First-principles data

Ca2AlGaSb2O10 [C2] by EV93 → calculated smallest direct gap 3.283 eV